Computed values

Within GGA-PBEsol, the band of the Hf-O stretch of OH bonded to Hf (mixed with the Hf-O stretch of O bonded to Hf and Ti; Hf-O stretch of OH bonded to Hf and Ti; one mode per cell) at the reacting site after the step Hf-O-H* + TiCl4 → Hf-O-TiCl3* + HCl (earlier: HfCl4 binds at O-H and loses Cl as HCl, then H2O replaces the grafted group's Cl with OH, releasing HCl (three times)) on α-cristobalite SiO2(101) with a single-silanol density of 4.9 nm⁻² (cell area 1.6 nm²) (remark: not checked against measurements; the product may have lower forms; less sure, as it couples to atoms that were held) is found to have an IIR per cell (E ⊥ surface) of 0.5 km/mol.